Computed values

Calculations on LaAlSi2 (lanthanum aluminum silicide) [#164] (r2SCAN structure) with r2SCAN + SOC yield a product ρλ of resistivity and mean free path (constant mean free path, along a) of 16.9 ×10⁻¹⁶ Ω m², a product ρλ of resistivity and mean free path (constant mean free path, along c) of 138 ×10⁻¹⁶ Ω m² and a product ρλ of resistivity and mean free path (constant mean free path, from the conductivity's mean over directions) of 23.9 ×10⁻¹⁶ Ω m².
With r2SCAN + SOC, we obtain for Li2Pd [P6/mmm] (remark: not checked against measurements; the phonons aren't converged; the lattice has imaginary phonons at 295 K in one or more functionals) a product ρλ of resistivity and mean free path (constant mean free path, along a) of 20.4 ×10⁻¹⁶ Ω m², a product ρλ of resistivity and mean free path (constant mean free path, along c) of 7.33 ×10⁻¹⁶ Ω m² and a product ρλ of resistivity and mean free path (constant mean free path, averaged over directions) of 12.8 ×10⁻¹⁶ Ω m².
With PBEsol, we obtain for La3Ni4Si4 (lanthanum nickel silicide) [#71] (r2SCAN structure, axes a < b < c) a product ρλ of resistivity and mean free path (constant mean free path, along a) of 12.4 ×10⁻¹⁶ Ω m², a product ρλ of resistivity and mean free path (constant mean free path, along b) of 13.4 ×10⁻¹⁶ Ω m², a product ρλ of resistivity and mean free path (constant mean free path, along c) of 20.7 ×10⁻¹⁶ Ω m² and a product ρλ of resistivity and mean free path (constant mean free path, from the conductivity's mean over directions) of 14.7 ×10⁻¹⁶ Ω m².
With PBEsol, we obtain for La3Cu4P4O2 [I4/mmm] (r2SCAN structure) a product ρλ of resistivity and mean free path (constant mean free path, along a) of 23.1 ×10⁻¹⁶ Ω m², a product ρλ of resistivity and mean free path (constant mean free path, along c) of 126 ×10⁻¹⁶ Ω m² and a product ρλ of resistivity and mean free path (constant mean free path, from the conductivity's mean over directions) of 31.8 ×10⁻¹⁶ Ω m².
With r2SCAN, we obtain for Li2PtSb (lithium platinum antimonide) [#216] (r2SCAN structure) a product ρλ of resistivity and mean free path (constant mean free path) of 11.6 ×10⁻¹⁶ Ω m².
With r2SCAN + SOC, we obtain for cubic Laves phase Cr2Ti (remark: not checked against measurements) a product ρλ of resistivity and mean free path (constant mean free path) of 13.2 ×10⁻¹⁶ Ω m².
With LAK, we obtain for epsilon1-Cu3Ge [#59] (r2SCAN structure, axes a < c < b) a product ρλ of resistivity and mean free path (constant mean free path, along a) of 8.65 ×10⁻¹⁶ Ω m², a product ρλ of resistivity and mean free path (constant mean free path, along b) of 9.29 ×10⁻¹⁶ Ω m², a product ρλ of resistivity and mean free path (constant mean free path, along c) of 10.8 ×10⁻¹⁶ Ω m² and a product ρλ of resistivity and mean free path (constant mean free path, from the conductivity's mean over directions) of 9.51 ×10⁻¹⁶ Ω m².
With LAK, we obtain for the Li-Ag-Sn compound Li2AgSn [#225] (r2SCAN structure) (remark: the lattice has imaginary phonons at 295 K in one or more functionals) a product ρλ of resistivity and mean free path (constant mean free path) of 10.9 ×10⁻¹⁶ Ω m².
Calculations on L12 AgPt3 [#221] with RPBE (remark: not checked against measurements) yield a product ρλ of resistivity and mean free path (constant mean free path) of 7.09 ×10⁻¹⁶ Ω m².
Calculations on the Ta-Pd compound TaPd [#129] (r2SCAN structure) with LAK yield a product ρλ of resistivity and mean free path (constant mean free path, along a) of 10.4 ×10⁻¹⁶ Ω m², a product ρλ of resistivity and mean free path (constant mean free path, along c) of 24.7 ×10⁻¹⁶ Ω m² and a product ρλ of resistivity and mean free path (constant mean free path, from the conductivity's mean over directions) of 12.9 ×10⁻¹⁶ Ω m².
Calculations on the Sr-Hg-Sn compound SrHgSn [#186] (r2SCAN structure) with LAK (remark: its Fermi surface is small, so slight doping could change this greatly) yield a product ρλ of resistivity and mean free path (constant mean free path, along a) of 160 ×10⁻¹⁶ Ω m², a product ρλ of resistivity and mean free path (constant mean free path, along c) of 243 ×10⁻¹⁶ Ω m² and a product ρλ of resistivity and mean free path (constant mean free path, from the conductivity's mean over directions) of 181 ×10⁻¹⁶ Ω m².
Calculations on ScRh3C (scandium rhodium carbide) [#221] (r2SCAN structure) with PBEsol (remark: its Fermi surface is small, so slight doping could change this greatly) yield a product ρλ of resistivity and mean free path (constant mean free path) of 158 ×10⁻¹⁶ Ω m².